{"compound": "Cu3MgScSe4", "space_group": "P-43m", "system": "at 300 K", "method": "r2SCAN meta-GGA", "median free path (heat carriers) [nm]": 61, "median speed (heat carriers) [km/s]": 2.0, "median lifetime (heat carriers) [ps]": 24}
{"compound": "monoclinic cobalt metavanadate", "system": "T/K = 300", "method": "r²SCAN+U", "median free path (heat carriers) [nm]": 7.1, "median speed (heat carriers) [km/s]": 3.3, "median lifetime (heat carriers) [ps]": 2.3}
{"compound": "Sr2CoRhO6", "space_group": "C2/m, no. 12", "system": "T/K = 300", "method": "r²SCAN+U", "median free path (heat carriers) [nm]": 4.6, "median speed (heat carriers) [km/s]": 2.7, "median lifetime (heat carriers) [ps]": 2.3}
{"compound": "NaBeAs", "space_group": "P63/mmc, no. 194", "system": "T/K = 600", "method": "r2SCAN meta-GGA", "median free path (heat carriers) [nm]": 11, "median speed (heat carriers) [km/s]": 3.2, "median lifetime (heat carriers) [ps]": 3.5}
{"compound": "Fr2Ag2ZrSe4", "space_group": "C222, no. 21", "system": "T/K = 300", "method": "r²SCAN+rVV10", "median free path (heat carriers) [nm]": 14, "median speed (heat carriers) [km/s]": 1.3, "median lifetime (heat carriers) [ps]": 11}
{"compound": "Hf3Si2", "space_group": "P4/mbm, no. 127", "system": "T/K = 300", "method": "r2SCAN meta-GGA", "median free path (heat carriers) [nm]": 160, "median speed (heat carriers) [km/s]": 2.3, "median lifetime (heat carriers) [ps]": 78}
{"compound": "Mg3IrO6", "space_group": "R-3", "system": "at 600 K", "method": "r2SCAN meta-GGA", "median free path (heat carriers) [nm]": 17, "median speed (heat carriers) [km/s]": 3.3, "median lifetime (heat carriers) [ps]": 4.7}
{"compound": "MgF2", "space_group": "Pa-3", "system": "at 600 K", "method": "r2SCAN meta-GGA", "median free path (heat carriers) [nm]": 3.4, "median speed (heat carriers) [km/s]": 3.3, "median lifetime (heat carriers) [ps]": 1.2}
{"compound": "Bi2FePd3O8", "space_group": "P-1, no. 2", "system": "T/K = 300", "method": "r²SCAN+U", "median free path (heat carriers) [nm]": 33, "median speed (heat carriers) [km/s]": 2.2, "median lifetime (heat carriers) [ps]": 15}
{"compound": "Y4N2Se2S", "space_group": "C2/m", "system": "at 300 K", "method": "r2SCAN meta-GGA", "median free path (heat carriers) [nm]": 35, "median speed (heat carriers) [km/s]": 2.6, "median lifetime (heat carriers) [ps]": 12}
{"compound": "IrF4 (iridium tetrafluoride)", "space_group": "Fdd2, no. 43", "system": "T/K = 300", "method": "r2SCAN meta-GGA", "median free path (heat carriers) [nm]": 40, "median speed (heat carriers) [km/s]": 1.9, "median lifetime (heat carriers) [ps]": 18}
{"compound": "ZnIn2Se2S2", "space_group": "C2, no. 5", "system": "T/K = 600", "method": "r²SCAN+rVV10", "median free path (heat carriers) [nm]": 44, "median speed (heat carriers) [km/s]": 2.0, "median lifetime (heat carriers) [ps]": 18}